DFT results

crystal, system, method, remark, result
SiCl3CH3* dissociation to CH3* + SiCl3* on Mo3Si(110)-Si, -, harmonic transition-state theory on RPBE//rev-vdW-DF2, "only an estimate, as no saddle converged; further bonds break past the saddle; the reactant is unbound in this method, so this means little", log₁₀ of the forward rate constant k_f (s⁻¹) at 200 °C -7.3; log₁₀ of the forward rate constant k_f (s⁻¹) at 300 °C -3.8; log₁₀ of the forward rate constant k_f (s⁻¹) at 400 °C -1.3
Ru(CH2CHCHCH)(CO)3* dissociation into Ru(CO)3* and CH2CHCHCH* on Ru(0001), -, harmonic transition-state theory on rev-vdW-DF2, "this method missed its lab check on barriers; the barrier may be far too high, as the path may not begin at the reactant's lowest pose", log₁₀ of the forward rate constant k_f (s⁻¹) at 200 °C 7.6; log₁₀ of the forward rate constant k_f (s⁻¹) at 300 °C 8.8; log₁₀ of the forward rate constant k_f (s⁻¹) at 400 °C 9.6; log10 of the backward rate constant in site⁻¹ s⁻¹ at 300 °C and unit coverages 7.4
dissociation of adsorbed CH3 into adsorbed CH2 and H on Cu(111), -, harmonic transition-state theory on rev-vdW-DF2, this method missed its lab check on barriers, log₁₀ of the forward rate constant k_f (s⁻¹) at 200 °C -0.8; log₁₀ of the forward rate constant k_f (s⁻¹) at 300 °C 1.5; log₁₀ of the forward rate constant k_f (s⁻¹) at 400 °C 3.2; log10 of the backward rate constant in site⁻¹ s⁻¹ at 300 °C and unit coverages 7.4
the reaction SiCl3I* → SiCl2I* + Cl* on Ru/Si-terminated CsCl-type RuSi(110), -, harmonic transition-state theory on RPBE//rev-vdW-DF2, "only an estimate, as no saddle converged; the reactant is unbound in this method, so this means little", log₁₀ of the forward rate constant k_f (s⁻¹) at 200 °C 6.8; log₁₀ of the forward rate constant k_f (s⁻¹) at 300 °C 7.9; log₁₀ of the forward rate constant k_f (s⁻¹) at 400 °C 8.6
cyclo[C(CHCH3)CHCHCHCH]* + O* → cyclo[C(CHCH2)CHCHCHCH]* + OH* on Ni(111), -, harmonic transition-state theory on RPBE//rev-vdW-DF2, -, "log10 k_fwd (s⁻¹ per site, unit coverages) at 200 °C -0.6; log10 k_fwd (s⁻¹ per site, unit coverages) at 300 °C 1.8; log10 k_fwd (s⁻¹ per site, unit coverages) at 400 °C 3.5; log10 of the backward rate constant in site⁻¹ s⁻¹ at 300 °C and unit coverages 3.9"
the reaction AlH(EtCp)* → AlH* + (EtCp)* on Al/Co-terminated CoAl(110), -, harmonic transition-state theory on rev-vdW-DF2, "this method missed its lab check on barriers; no saddle, and the path may rise further", log₁₀ of the forward rate constant k_f (s⁻¹) at 200 °C 5.3; log₁₀ of the forward rate constant k_f (s⁻¹) at 300 °C 6.8; log₁₀ of the forward rate constant k_f (s⁻¹) at 400 °C 7.8; log10 of the backward rate constant in site⁻¹ s⁻¹ at 300 °C and unit coverages 5.8
AlBrCl2(ads) → AlBrCl(ads) + Cl(ads) on Al-terminated γ-TiAl(110), -, harmonic transition-state theory on r²SCAN+rVV10//rev-vdW-DF2, the same calculation in rev-vdW-DF2 missed its lab check on barriers; the slab's lower magnetic state isn't used, log₁₀ of the forward rate constant k_f (s⁻¹) at 200 °C 10.2; log₁₀ of the forward rate constant k_f (s⁻¹) at 300 °C 10.7; log₁₀ of the forward rate constant k_f (s⁻¹) at 400 °C 11.0; log10 of the backward rate constant in site⁻¹ s⁻¹ at 300 °C and unit coverages 11.7; log10 of the reaction probability per incident gas molecule at 300 °C 0.0
β-Mo2N(001) surface reaction Mo(NH)(OH)(ad) + H(ad) → Mo(NH)(ad) + H2O(ad) (Mo/N termination), -, harmonic transition-state theory on r²SCAN+rVV10//rev-vdW-DF2, "the same calculation in rev-vdW-DF2 missed its lab check on barriers; probably too high; only an estimate, as no saddle converged", "log10 k_fwd (s⁻¹ per site, unit coverages) at 200 °C -16.7; log10 k_fwd (s⁻¹ per site, unit coverages) at 300 °C -10.9; log10 k_fwd (s⁻¹ per site, unit coverages) at 400 °C -6.9"
reaction MoCp(CO)2(NO)* → MoCp(CO)(NO)* + CO* on Mo(110) precovered with 4.6 H per nm², supercell area of 1.75 nm², harmonic transition-state theory on rev-vdW-DF2, "this method missed its lab check on clean surfaces' barriers; may be too fast, as any rise to the separated fragments isn't counted", "log₁₀ of the forward rate constant k_f (s⁻¹) at 200 °C 7.3; log₁₀ of the forward rate constant k_f (s⁻¹) at 300 °C 8.4; log₁₀ of the forward rate constant k_f (s⁻¹) at 400 °C 9.1; log10 of the probability of reaction per impinging gas molecule at 300 °C, provided the layer does not block it 0.0"
dissociation of adsorbed CH3CN into adsorbed CH3C and N on Ir(111), -, harmonic transition-state theory on RPBE//rev-vdW-DF2, -, log₁₀ of the forward rate constant k_f (s⁻¹) at 200 °C 3.7; log₁₀ of the forward rate constant k_f (s⁻¹) at 300 °C 5.4; log₁₀ of the forward rate constant k_f (s⁻¹) at 400 °C 6.6; log10 of the backward rate constant in site⁻¹ s⁻¹ at 300 °C and unit coverages -1.9; log10 of the reaction probability per incident gas molecule at 300 °C -8.7
reaction Cu(acac)2* → Cu(acac)* + acac* on Al-terminated θ-CuAl2(001) precovered with 1.6 CH3CH(CH2)CH3 per nm², "1.83 nm² cell, acac: acetylacetonate", harmonic transition-state theory on rev-vdW-DF2, "this method missed its lab check on clean surfaces' barriers; a bond is so stretched that an adsorbate may be little more than its pieces; the layer rearranges into a lower form than its reference; a pose with a barely broken bond is lower; an adsorbed state may be short-lived; it may split as it lands; the surface itself rearranges; counts from the reactant's rearranged layer; no saddle, as the path falls straight to the products; may be too fast, as any rise to the separated fragments isn't counted", log₁₀ of the forward rate constant k_f (s⁻¹) at 200 °C 12.9; log₁₀ of the forward rate constant k_f (s⁻¹) at 300 °C 12.9; log₁₀ of the forward rate constant k_f (s⁻¹) at 400 °C 12.8
reaction Al(Cp)* → Al* + (Cp)* on Al-terminated Al3Ta(110), -, harmonic transition-state theory on optB88-vdW//rev-vdW-DF2, the same calculation in rev-vdW-DF2 missed its lab check on barriers, log₁₀ of the forward rate constant k_f (s⁻¹) at 200 °C 9.1; log₁₀ of the forward rate constant k_f (s⁻¹) at 300 °C 9.7; log₁₀ of the forward rate constant k_f (s⁻¹) at 400 °C 10.2; log10 of the backward rate constant in site⁻¹ s⁻¹ at 300 °C and unit coverages 8.0; log10 of the reaction probability per incident gas molecule at 300 °C 0.0
"Si2H6* dissociation to SiH3SiH2* + H* over Br-precovered (8.8 nm⁻²), Si-terminated C54-TiSi2(111)", supercell area of 1.36 nm², harmonic transition-state theory on r²SCAN+rVV10//rev-vdW-DF2, the same calculation in rev-vdW-DF2 missed its lab check on clean surfaces' barriers; the surface itself rearranges; the layer has a lower arrangement that the search missed; the search may have missed a lower arrangement of the layer; may include a further rebuilding of the surface; the layer is metastable, log₁₀ of the forward rate constant k_f (s⁻¹) at 200 °C -5.5; log₁₀ of the forward rate constant k_f (s⁻¹) at 300 °C -2.6; log₁₀ of the forward rate constant k_f (s⁻¹) at 400 °C -0.5
OH* → H* + O* on Rh(111), -, harmonic transition-state theory on r²SCAN+rVV10//rev-vdW-DF2, the same calculation in rev-vdW-DF2 missed its lab check on barriers; the slab's lower magnetic state isn't used, log₁₀ of the forward rate constant k_f (s⁻¹) at 200 °C 3.1; log₁₀ of the forward rate constant k_f (s⁻¹) at 300 °C 4.8; log₁₀ of the forward rate constant k_f (s⁻¹) at 400 °C 6.1; log10 of the backward rate constant in site⁻¹ s⁻¹ at 300 °C and unit coverages 1.9
elementary step SiIN(CH3)2(ad) → N(CH3)2(ad) + SiI(ad) on TiSi(210) terminated by Si atoms (axis order b < c < a), -, harmonic transition-state theory on optB88-vdW//rev-vdW-DF2, the same calculation in rev-vdW-DF2 missed its lab check on barriers, log₁₀ of the forward rate constant k_f (s⁻¹) at 200 °C 5.0; log₁₀ of the forward rate constant k_f (s⁻¹) at 300 °C 6.5; log₁₀ of the forward rate constant k_f (s⁻¹) at 400 °C 7.6; log10 of the backward rate constant in site⁻¹ s⁻¹ at 300 °C and unit coverages 11.4
dissociation of adsorbed CH4 into adsorbed CH3 and an adsorbed H atom on Ni-terminated δ-Ni2Si(100) (axes b < a < c), -, harmonic transition-state theory on rev-vdW-DF2, this method missed its lab check on barriers, log₁₀ of the forward rate constant k_f (s⁻¹) at 200 °C 4.4; log₁₀ of the forward rate constant k_f (s⁻¹) at 300 °C 5.8; log₁₀ of the forward rate constant k_f (s⁻¹) at 400 °C 6.7; log10 of the backward rate constant in site⁻¹ s⁻¹ at 300 °C and unit coverages 9.1; log10 of the reaction probability per incident gas molecule at 300 °C -5.8
reaction Ti(Cp)* + H* → Ti* + CpH* on Al-terminated Al3Ti(110), -, harmonic transition-state theory on r²SCAN+rVV10//rev-vdW-DF2, "the same calculation in rev-vdW-DF2 missed its lab check on barriers; the saddle is only one stage's, and another may be higher; DFT didn't follow the whole path", "log10 k_fwd (s⁻¹ per site, unit coverages) at 200 °C -21.1; log10 k_fwd (s⁻¹ per site, unit coverages) at 300 °C -15.3; log10 k_fwd (s⁻¹ per site, unit coverages) at 400 °C -11.2; log10 of the backward rate constant in site⁻¹ s⁻¹ at 300 °C and unit coverages 6.5"
"hydrogenation of the surface acac ligand to Hacac* by HCOOH*, leaving HCOO*, on Co(0001)", "Hacac: acetylacetone (enol), acac: acetylacetonate", harmonic transition-state theory on RPBE//rev-vdW-DF2, -, "log10 k_fwd (s⁻¹ per site, unit coverages) at 200 °C 3.6; log10 k_fwd (s⁻¹ per site, unit coverages) at 300 °C 5.1; log10 k_fwd (s⁻¹ per site, unit coverages) at 400 °C 6.1; log10 of the backward rate constant in site⁻¹ s⁻¹ at 300 °C and unit coverages 5.6"
Ti(C6H6)(NH2)* → Ti(C6H6)* + NH2* on N/Ti-terminated TiN(100), -, harmonic transition-state theory on rev-vdW-DF2, this method missed its lab check on barriers, log₁₀ of the forward rate constant k_f (s⁻¹) at 200 °C -3.1; log₁₀ of the forward rate constant k_f (s⁻¹) at 300 °C -0.3; log₁₀ of the forward rate constant k_f (s⁻¹) at 400 °C 1.7; log10 of the backward rate constant in site⁻¹ s⁻¹ at 300 °C and unit coverages 10.9
reaction Al(MeCp)(CH3)2* → Al(MeCp)(CH3)* + CH3* on Al/Sc-terminated Al3Sc(111), -, harmonic transition-state theory on r²SCAN+rVV10//rev-vdW-DF2, the same calculation in rev-vdW-DF2 missed its lab check on barriers, log₁₀ of the forward rate constant k_f (s⁻¹) at 200 °C 7.5; log₁₀ of the forward rate constant k_f (s⁻¹) at 300 °C 8.3; log₁₀ of the forward rate constant k_f (s⁻¹) at 400 °C 8.9; log10 of the backward rate constant in site⁻¹ s⁻¹ at 300 °C and unit coverages 8.2; log10 of the reaction probability per incident gas molecule at 300 °C 0.0
reaction Al(EtCp)I* → Al(EtCp)* + I* on Al/Ir-terminated IrAl(110), -, harmonic transition-state theory on rev-vdW-DF2, "this method missed its lab check on barriers; the barrier may be far too high, as the path may not begin at the reactant's lowest pose; no saddle, as the path falls straight to the products", log₁₀ of the forward rate constant k_f (s⁻¹) at 200 °C 8.0; log₁₀ of the forward rate constant k_f (s⁻¹) at 300 °C 9.1; log₁₀ of the forward rate constant k_f (s⁻¹) at 400 °C 9.9; log10 of the backward rate constant in site⁻¹ s⁻¹ at 300 °C and unit coverages 6.6
breakdown of P2 already adsorbed on mixed nickel/silicon-terminated NiSi(111) into 2 adsorbed phosphorus atoms, -, harmonic transition-state theory on rev-vdW-DF2, this method missed its lab check on barriers, log₁₀ of the forward rate constant k_f (s⁻¹) at 200 °C 8.3; log₁₀ of the forward rate constant k_f (s⁻¹) at 300 °C 9.1; log₁₀ of the forward rate constant k_f (s⁻¹) at 400 °C 9.6; log10 of the backward rate constant in site⁻¹ s⁻¹ at 300 °C and unit coverages 3.1
dissociation of SiHOC(CH3)(CHC(CH3)(O))* into SiOC(CH3)(CHC(CH3)(O))* and H* on Si-terminated IrSi(011) (lattice parameters b < a < c), -, harmonic transition-state theory on rev-vdW-DF2, this method missed its lab check on barriers, log₁₀ of the forward rate constant k_f (s⁻¹) at 200 °C 5.3; log₁₀ of the forward rate constant k_f (s⁻¹) at 300 °C 6.7; log₁₀ of the forward rate constant k_f (s⁻¹) at 400 °C 7.7; log10 of the backward rate constant in site⁻¹ s⁻¹ at 300 °C and unit coverages 10.4
the reaction SiI2OH* → SiIOH* + I* on Si-terminated tetragonal MoSi2(112), -, harmonic transition-state theory on rev-vdW-DF2, this method missed its lab check on barriers, log₁₀ of the forward rate constant k_f (s⁻¹) at 200 °C 10.8; log₁₀ of the forward rate constant k_f (s⁻¹) at 300 °C 11.0; log₁₀ of the forward rate constant k_f (s⁻¹) at 400 °C 11.2; log10 of the backward rate constant in site⁻¹ s⁻¹ at 300 °C and unit coverages 8.9
elementary step CH3NH* → CH2NH* + H* at the Al/Ni-terminated (110) surface of NiAl, -, harmonic transition-state theory on rev-vdW-DF2, this method missed its lab check on barriers, log₁₀ of the forward rate constant k_f (s⁻¹) at 200 °C 2.9; log₁₀ of the forward rate constant k_f (s⁻¹) at 300 °C 4.6; log₁₀ of the forward rate constant k_f (s⁻¹) at 400 °C 5.8; log10 of the backward rate constant in site⁻¹ s⁻¹ at 300 °C and unit coverages 7.7
dissociation of adsorbed SiFI2 into SiFI* and I* on Si-terminated CoSi2(111), -, harmonic transition-state theory on RPBE//rev-vdW-DF2, -, log₁₀ of the forward rate constant k_f (s⁻¹) at 200 °C 11.7; log₁₀ of the forward rate constant k_f (s⁻¹) at 300 °C 11.8; log₁₀ of the forward rate constant k_f (s⁻¹) at 400 °C 11.9; log10 of the backward rate constant in site⁻¹ s⁻¹ at 300 °C and unit coverages 8.7
the reaction AlH(CH3)Cl* → AlH(CH3)* + Cl* on Al/Rh-terminated RhAl(110), -, harmonic transition-state theory on rev-vdW-DF2, this method missed its lab check on barriers, log₁₀ of the forward rate constant k_f (s⁻¹) at 200 °C 11.7; log₁₀ of the forward rate constant k_f (s⁻¹) at 300 °C 11.9; log₁₀ of the forward rate constant k_f (s⁻¹) at 400 °C 12.1; log10 of the reaction probability per incident gas molecule at 300 °C 0.0
the reaction (CH3)2NNH2* → N(CH3)2* + NH2* on W(110), -, harmonic transition-state theory on r²SCAN+rVV10//rev-vdW-DF2, the same calculation in rev-vdW-DF2 missed its lab check on barriers, log₁₀ of the forward rate constant k_f (s⁻¹) at 200 °C 9.8; log₁₀ of the forward rate constant k_f (s⁻¹) at 300 °C 10.4; log₁₀ of the forward rate constant k_f (s⁻¹) at 400 °C 10.9; log10 of the backward rate constant in site⁻¹ s⁻¹ at 300 °C and unit coverages -12.7; log10 of the reaction probability per incident gas molecule at 300 °C 0.0
surface reaction CH3NH(ads) → CH2NH(ads) + H(ads) on ScSi(010) with mixed Sc/Si termination (c < a < b), -, harmonic transition-state theory on optB88-vdW//rev-vdW-DF2, the same calculation in rev-vdW-DF2 missed its lab check on barriers, log₁₀ of the forward rate constant k_f (s⁻¹) at 200 °C 0.8; log₁₀ of the forward rate constant k_f (s⁻¹) at 300 °C 2.9; log₁₀ of the forward rate constant k_f (s⁻¹) at 400 °C 4.4; log10 of the backward rate constant in site⁻¹ s⁻¹ at 300 °C and unit coverages 6.5
dissociation of adsorbed PO into adsorbed O and adsorbed P on Si-terminated RhSi(011) with the MnP structure (b < a < c setting), -, harmonic transition-state theory on r²SCAN+rVV10//rev-vdW-DF2, the same calculation in rev-vdW-DF2 missed its lab check on barriers, log₁₀ of the forward rate constant k_f (s⁻¹) at 200 °C 1.3; log₁₀ of the forward rate constant k_f (s⁻¹) at 300 °C 3.4; log₁₀ of the forward rate constant k_f (s⁻¹) at 400 °C 4.9; log10 of the backward rate constant in site⁻¹ s⁻¹ at 300 °C and unit coverages 8.6
elementary step HfNCl3* → HfNCl2* + Cl* at the Hf/N-terminated (100) surface of HfN, -, harmonic transition-state theory on RPBE//rev-vdW-DF2, the program warned about an electronic state, log₁₀ of the forward rate constant k_f (s⁻¹) at 200 °C 6.7; log₁₀ of the forward rate constant k_f (s⁻¹) at 300 °C 7.7; log₁₀ of the forward rate constant k_f (s⁻¹) at 400 °C 8.5; log10 of the backward rate constant in site⁻¹ s⁻¹ at 300 °C and unit coverages 8.6